First-principles data

Q: What does HSE06 ΔSCF on r2SCAN+rVV10 geometries give for an F atom (bonded to Hf of the surface; accepting an H bond from O) of reacted XeF2 (split into Xe (with no bond to the surface) and 2 × F (on Hf)) on surface-hydroxylated m-HfO₂(001) (7.6 OH_br/nm²) (adsorbate coverage of 0.95 per nm²) (remark: its lab check passed, but had no case like this; other products may be lower)?
A: The F 1s core ionization energy (relative to the vacuum level of the surface with no adsorbate, calibrated using one experimental peak) is 688.36 eV.

Task: estimate the PBEsol ΔSCF on r2SCAN+rVV10 geometries result for an F atom (bonded to Cl; accepting an H bond from O) of intact adsorbed ClF3 on surface-hydroxylated m-ZrO₂(1̄11) (4.5 OH_br/nm²) (adsorbate coverage of 0.75 per nm²) (remark: its lab check passed, but had no case like this; at best metastable, as a reacted form is lower; less sure, as electrons probably drifted into a level that the hole pulls down).
Answer: F 1s core ionization energy (relative to the vacuum level of the surface with no adsorbate, calibrated using one experimental peak) 689.84 eV

Q: What does r2SCAN ΔSCF on r2SCAN+rVV10 geometries give for an F atom (bonded to Cl; accepting an H bond from O; one of 3 alike) of intact adsorbed ClF3 on Si0.5Ge0.5(100), with OH on each dimer's Si and H on its Ge, on alternate sides of the row (coverage 0.82 per nm²) (remark: one random arrangement of the alloy; at best metastable, as a reacted form is lower; less sure, as electrons probably drifted into a level that the hole pulls down)?
A: The F 1s core ionization energy (relative to the vacuum level of the surface with no adsorbate, calibrated using one experimental peak) is 688.24 eV.

Q: What does HSE06 ΔSCF on r2SCAN+rVV10 geometries give for a surface F atom (bonded to Al; 0.1 Å below the adsorbate-free surface's top heavy atom; F-Al 1.67 Å) beside intact adsorbed HCl on (0001) surface of AlN with three fluorine atoms for every four outermost aluminum atoms (adsorbate coverage of 1.00 per nm²) (remark: its lab check passed, but had no case like this; the slab has an unscreened polarization field; the slab's own field lowers the top's lines by roughly 0.55 eV against the substrate's; at best metastable, as a reacted form is lower; a bond of the surface opens)?
A: The F 1s core ionization energy (relative to the vacuum level of the surface with no adsorbate, calibrated using one experimental peak) is 690.34 eV.